crystal  space group  functional  result
S4TiV2  C2/m, #12  DFT-r2SCAN  main component V_zz of the EFG tensor at Ti -4.35 ×10²¹ V/m²; Ti-site field-gradient asymmetry parameter 0.84; magnitude of C_Q(Ti) 26.0 MHz; highest Ti NQR frequency 5.15 MHz; main component V_zz of the EFG tensor at V 1.13 ×10²¹ V/m²; V-site field-gradient asymmetry parameter 0.88
Mn4ScSi2  P42/mnm, #136  DFT-r2SCAN  main component V_zz of the EFG tensor at Sc -1.00 ×10²¹ V/m²; Sc-site field-gradient asymmetry parameter 0.22; magnitude of C_Q(Sc) 5.31 MHz; highest Sc NQR frequency 1.13 MHz; main component V_zz of the EFG tensor at Mn -2.74 ×10²¹ V/m²; Mn-site field-gradient asymmetry parameter 0.62
Rh3Sn2  P-3m1, #164  DFT-r2SCAN  main component V_zz of the EFG tensor at Sn 5.63 ×10²¹ V/m²; Sn-site field-gradient asymmetry parameter 0.00
BaMnCl6  C2/c  r²SCAN+U+rVV10  main component V_zz of the EFG tensor at Ba -2.68 ×10²¹ V/m²; Ba-site field-gradient asymmetry parameter 0.14; magnitude of C_Q(Ba) 15.3 MHz; highest Ba NQR frequency 7.67 MHz; main component V_zz of the EFG tensor at Mn -1.96 ×10²¹ V/m²; Mn-site field-gradient asymmetry parameter 0.12
Mg11Cu4In9  Cmmm  DFT-r2SCAN  main component V_zz of the EFG tensor at Cu 1.38 ×10²¹ V/m²; Cu-site field-gradient asymmetry parameter 0.39; magnitude of C_Q(Cu) 7.34 MHz; highest Cu NQR frequency 3.76 MHz
potassium chlorate(V) phase II  -  DFT-r2SCAN  main component V_zz of the EFG tensor at K 0.86 ×10²¹ V/m²; K-site field-gradient asymmetry parameter 0.00; magnitude of C_Q(K) 1.25 MHz; highest K NQR frequency 0.625 MHz; main component V_zz of the EFG tensor at Cl -29.2 ×10²¹ V/m²; Cl-site field-gradient asymmetry parameter 0.00
Bi2Cl2SeTe  P3m1, #156  r²SCAN+rVV10  main component V_zz of the EFG tensor at Te -2.03 ×10²¹ V/m²; Te-site field-gradient asymmetry parameter 0.00; main component V_zz of the EFG tensor at Se -7.31 ×10²¹ V/m²; Se-site field-gradient asymmetry parameter 0.00
Al8Hf3Mo  R3m, #160  DFT-r2SCAN  main component V_zz of the EFG tensor at Mo -0.76 ×10²¹ V/m²; Mo-site field-gradient asymmetry parameter 0.00; magnitude of C_Q(Mo) 0.404 MHz; highest Mo NQR frequency 0.121 MHz
Mn2RhSc3Si3  Amm2, #38  DFT-r2SCAN  main component V_zz of the EFG tensor at Mn -3.37 ×10²¹ V/m²; Mn-site field-gradient asymmetry parameter 0.13; magnitude of C_Q(Mn) 26.9 MHz; highest Mn NQR frequency 8.04 MHz; main component V_zz of the EFG tensor at Rh -1.10 ×10²¹ V/m²; Rh-site field-gradient asymmetry parameter 0.36
NpO6YZn  P-31c, #163  DFT-r2SCAN  main component V_zz of the EFG tensor at Np 6.91 ×10²¹ V/m²; Np-site field-gradient asymmetry parameter 0.00; main component V_zz of the EFG tensor at O -3.22 ×10²¹ V/m²; O-site field-gradient asymmetry parameter 0.60; magnitude of C_Q(O) 1.99 MHz; highest O NQR frequency 0.562 MHz
Al4CuFe3  P4/mmm, #123  DFT-r2SCAN  main component V_zz of the EFG tensor at Cu -2.60 ×10²¹ V/m²; Cu-site field-gradient asymmetry parameter 0.00; magnitude of C_Q(Cu) 13.8 MHz; highest Cu NQR frequency 6.92 MHz
Li2SSe2Zr  Immm, #71  DFT-r2SCAN  main component V_zz of the EFG tensor at Li -0.058 ×10²¹ V/m²; Li-site field-gradient asymmetry parameter 0.44; magnitude of C_Q(Li) 0.056 MHz; highest Li NQR frequency 0.029 MHz; main component V_zz of the EFG tensor at Zr 3.37 ×10²¹ V/m²; Zr-site field-gradient asymmetry parameter 0.57
Hf4Ru3Zn  Pmmm, #47  DFT-r2SCAN  main component V_zz of the EFG tensor at Zn -1.97 ×10²¹ V/m²; Zn-site field-gradient asymmetry parameter 0.07; magnitude of C_Q(Zn) 5.82 MHz; highest Zn NQR frequency 1.74 MHz
Ba2Mg6PdZn  Fm-3m, #225  DFT-r2SCAN  main component V_zz of the EFG tensor at Zn 0.00 ×10²¹ V/m²
C4CoLa2  Ibam, #72  DFT-r2SCAN  main component V_zz of the EFG tensor at La 3.10 ×10²¹ V/m²; La-site field-gradient asymmetry parameter 0.22; magnitude of C_Q(La) 15.5 MHz; highest La NQR frequency 3.30 MHz; main component V_zz of the EFG tensor at Co -4.91 ×10²¹ V/m²; Co-site field-gradient asymmetry parameter 0.40
La3NiIr  C2/m  DFT-r2SCAN  main component V_zz of the EFG tensor at Ni -4.70 ×10²¹ V/m²; Ni-site field-gradient asymmetry parameter 0.93; magnitude of C_Q(Ni) 18.4 MHz; highest Ni NQR frequency 10.4 MHz